PBE predicts that rhombohedral ordered Hf0.6Ti0.4N (R-3m) (uniaxial strain ε = +1% along [0001]) has a mean transverse strain of -0.283 %.

PBEsol predicts that hcp cobalt (P63/mmc) (pressure: 20 GPa) has a lowest optical phonon at the zone centre (negative if imaginary) of 184.6 cm⁻¹.

PBEsol predicts that trigonal CsAlMo2O8 (cesium aluminum molybdate) (P-3m1) has a lowest optical phonon at the zone centre (negative if imaginary) of 14.63 cm⁻¹, a mean electronic relative permittivity of 2.972, a long-wavelength refractive index (mean over directions) of 1.724 and a birefringence (extraordinary less ordinary index) of -0.042.

PBEsol predicts that trigonal In2GaPAs2 (P3m1) has an elastic constant C44 of 27.98 GPa.

PBE+U predicts that triclinic BaCa2V6O15 (P1) has a largest spin moment on one atom of 1.010 μB.

PBEsol gives orthorhombic TiSi (titanium monosilicide) (Cmmm) a volume of 14.1 Å³/atom.

PBEsol predicts that tausonite (strontium titanate) has a mean electron effective mass of 0.54 m_e. Measurements on it find an electron mass of 1.3 m_e (density-of-states, degenerate n-type, Schottky barrier tunnelling).

PBE+D3(BJ) gives trigonal ReSSe (P3m1) a formation energy of -0.24 eV/atom.

PBE predicts that monoclinic Ti2NbVN4 (C2/m) has a calculated band gap of 0.00 eV.

PBE+D3(BJ) gives orthorhombic ordered Mo0.75W0.25S2 (Imm2) ((010) plane strained biaxially by +1%) a hole mass (harmonic mean over directions) of 0.657 m_e, an energy relative to the unstrained cell of 2.834 meV/atom and a mean in-plane stress, positive in tension of 2.775 GPa.

r²SCAN predicts that KNa2Mn2O4 (Cmcm) has a net magnetic moment of 0.78 μB/atom.

r²SCAN gives rhombohedral B4NAsSb2 (R3m) (remark: doubtful: it includes the strain energy of another functional's geometry) a formation energy of 0.52 eV/atom.

WC gives cubic ordered In0.75Ga0.25Bi (P-43m) a volume of 36.9 Å³/atom.

LDA gives an ultrathin sheet of SnBiInTe4 (biaxial strain ε_∥ = -0.75%) an energy relative to the unstrained cell of 0.836 meV/atom and a mean in-plane stress, positive in tension of -0.805 N/m.

LDA gives trigonal SnGeTi2O8 (P3) (remark: doubtful) a hole mass (harmonic mean over directions) of 2.806 m_e.

r2SCAN+rVV10 gives orthorhombic W3Ag (Cmmm) (pressure: 4.5 GPa) a density of states within about 0.2 eV of the Fermi level of 0.565 states/eV per atom and a mean Fermi velocity of 5.666 10⁵ m/s.